Computed values

formula & system & theory & remark & result \\
\hline
gaseous Hf(NiPr2)(OMe)3⁻ & doublet, anion of: (diisopropylamido)trimethoxohafnium & ωB97X-D3(BJ) & the ion is at best metastable & Hirshfeld partial charge on hafnium 0.49 e; Hirshfeld charge on the diisopropylamido ligand -0.40 e; minimum q$_{Hirshfeld}$ among the OMe ligands -0.39 e; maximum Hirshfeld charge among the OMe ligands -0.34 e; Hirshfeld spin density on Hf 0.69; stockholder spin population of the NiPr2 ligand 0.07 \\
gaseous Hf(NMe2)3(OSiH3) & name: tris(dimethylamido)(siloxo)hafnium & ωB97X-D3(BJ) & - & Hirshfeld partial charge on hafnium 0.75 e; net Hirshfeld charge of each dimethylamido group -0.14 e; Hirshfeld fragment charge, OSiH3 -0.32 e \\